{"compound": "SnP3 (tin triphosphide)", "space_group": "R-3m, no. 166", "method": "PBEsol", "intrinsic coherence length ξ0 [nm]": 1341, "λ⟨ω²⟩ [meV²]": 268, "λL (clean limit) [nm]": 67, "logarithmically averaged phonon energy ħω_log [meV]": 17.7}
{"compound": "Ba2Zn", "space_group": "I4/mmm, no. 139", "method": "PBEsol", "intrinsic coherence length ξ0 [nm]": 392, "λ⟨ω²⟩ [meV²]": 42, "superconducting gap variation over the Fermi surface [%]": 65, "λL (clean limit) [nm]": 67, "logarithmically averaged phonon energy ħω_log [meV]": 7.8}
{"compound": "Hg3Tl", "space_group": "Pm-3m", "method": "PBEsol", "intrinsic coherence length ξ0 [nm]": 336, "λ⟨ω²⟩ [meV²]": 21, "superconducting gap variation over the Fermi surface [%]": 20, "λL (clean limit) [nm]": 39, "logarithmically averaged phonon energy ħω_log [meV]": 3.2}
{"compound": "La4Ac", "space_group": "R-3m", "method": "PBEsol", "intrinsic coherence length ξ0 [nm]": 26, "λ⟨ω²⟩ [meV²]": 65, "superconducting gap variation over the Fermi surface [%]": 23, "λL (clean limit) [nm]": 84, "logarithmically averaged phonon energy ħω_log [meV]": 6.4}
{"compound": "BaSrGa4", "space_group": "P6/mmm, no. 191", "method": "PBEsol", "intrinsic coherence length ξ0 [nm]": 407, "λ⟨ω²⟩ [meV²]": 93, "superconducting gap variation over the Fermi surface [%]": 63, "λL (clean limit) [nm]": 76, "logarithmically averaged phonon energy ħω_log [meV]": 10.5}
{"compound": "Heusler YAg2In", "method": "PBEsol", "intrinsic coherence length ξ0 [nm]": 4928, "λ⟨ω²⟩ [meV²]": 49, "λL (clean limit) [nm]": 48, "logarithmically averaged phonon energy ħω_log [meV]": 8.1}
{"compound": "NaCl-type gallium(II) telluride", "method": "PBEsol", "intrinsic coherence length ξ0 [nm]": 549, "λ⟨ω²⟩ [meV²]": 87, "superconducting gap variation over the Fermi surface [%]": 23, "λL (clean limit) [nm]": 32, "logarithmically averaged phonon energy ħω_log [meV]": 10.4, "clean-limit depairing current density [MA/cm²]": 18}
{"compound": "Th2Ag", "space_group": "I4/mcm, no. 140", "method": "PBEsol", "intrinsic coherence length ξ0 [nm]": 86, "λ⟨ω²⟩ [meV²]": 60, "superconducting gap variation over the Fermi surface [%]": 24, "λL (clean limit) [nm]": 63, "logarithmically averaged phonon energy ħω_log [meV]": 7.8}
{"compound": "YAgAl2", "space_group": "R-3m", "method": "PBEsol", "intrinsic coherence length ξ0 [nm]": 741, "λ⟨ω²⟩ [meV²]": 190, "λL (clean limit) [nm]": 72, "logarithmically averaged phonon energy ħω_log [meV]": 17.1}
{"compound": "YZn5", "space_group": "P6/mmm, no. 191", "method": "PBEsol", "intrinsic coherence length ξ0 [nm]": 2187, "λ⟨ω²⟩ [meV²]": 86, "λL (clean limit) [nm]": 46, "logarithmically averaged phonon energy ħω_log [meV]": 12.0}
{"compound": "SrRu2As2", "space_group": "I4/mmm", "method": "PBEsol", "intrinsic coherence length ξ0 [nm]": 1827, "λ⟨ω²⟩ [meV²]": 111, "λL (clean limit) [nm]": 68, "logarithmically averaged phonon energy ħω_log [meV]": 11.5}
{"compound": "In3Se4", "space_group": "R-3m, no. 166", "method": "PBEsol", "intrinsic coherence length ξ0 [nm]": 2819, "λ⟨ω²⟩ [meV²]": 54, "λL (clean limit) [nm]": 69, "logarithmically averaged phonon energy ħω_log [meV]": 8.9}
{"compound": "InTaS2", "space_group": "P-6m2", "method": "PBEsol", "intrinsic coherence length ξ0 [nm]": 1378, "λ⟨ω²⟩ [meV²]": 176, "λL (clean limit) [nm]": 68, "logarithmically averaged phonon energy ħω_log [meV]": 10.6}
{"compound": "CsCl-type LaMg", "method": "PBEsol", "intrinsic coherence length ξ0 [nm]": 547, "λ⟨ω²⟩ [meV²]": 89, "λL (clean limit) [nm]": 63, "logarithmically averaged phonon energy ħω_log [meV]": 9.9}
{"compound": "W3Be2B2", "space_group": "Immm", "method": "PBEsol", "intrinsic coherence length ξ0 [nm]": 1106, "λ⟨ω²⟩ [meV²]": 531, "λL (clean limit) [nm]": 45, "logarithmically averaged phonon energy ħω_log [meV]": 22.7}
{"compound": "LaIrGe", "space_group": "I4_1md, no. 109", "method": "PBEsol", "intrinsic coherence length ξ0 [nm]": 128, "λ⟨ω²⟩ [meV²]": 69, "superconducting gap variation over the Fermi surface [%]": 67, "λL (clean limit) [nm]": 109, "logarithmically averaged phonon energy ħω_log [meV]": 7.6}
{"compound": "RaPd2As2", "space_group": "P4/mmm, no. 123", "method": "PBEsol", "intrinsic coherence length ξ0 [nm]": 3577, "λ⟨ω²⟩ [meV²]": 65, "λL (clean limit) [nm]": 57, "logarithmically averaged phonon energy ħω_log [meV]": 9.4}
{"compound": "HfPtZn", "space_group": "Cmcm, no. 63", "method": "PBEsol", "intrinsic coherence length ξ0 [nm]": 292, "λ⟨ω²⟩ [meV²]": 90, "superconducting gap variation over the Fermi surface [%]": 93, "λL (clean limit) [nm]": 58, "logarithmically averaged phonon energy ħω_log [meV]": 10.6}
{"compound": "MgRh6P4", "space_group": "P-6m2, no. 187", "method": "PBEsol", "intrinsic coherence length ξ0 [nm]": 384, "λ⟨ω²⟩ [meV²]": 232, "λL (clean limit) [nm]": 92, "logarithmically averaged phonon energy ħω_log [meV]": 17.4}
{"compound": "Sc2TaMoC4", "space_group": "P6_3/mmc, no. 194", "method": "PBEsol", "intrinsic coherence length ξ0 [nm]": 24, "λ⟨ω²⟩ [meV²]": 1516, "superconducting gap variation over the Fermi surface [%]": 107, "λL (clean limit) [nm]": 78, "logarithmically averaged phonon energy ħω_log [meV]": 31.8}
{"compound": "ZrCu4Ag", "space_group": "F-43m, no. 216", "method": "PBEsol", "intrinsic coherence length ξ0 [nm]": 339, "λ⟨ω²⟩ [meV²]": 159, "superconducting gap variation over the Fermi surface [%]": 47, "λL (clean limit) [nm]": 59, "logarithmically averaged phonon energy ħω_log [meV]": 16.5}
{"compound": "LaRuBN", "space_group": "P4/nmm", "method": "PBEsol", "intrinsic coherence length ξ0 [nm]": 97, "λ⟨ω²⟩ [meV²]": 578, "superconducting gap variation over the Fermi surface [%]": 161, "λL (clean limit) [nm]": 51, "logarithmically averaged phonon energy ħω_log [meV]": 19.1}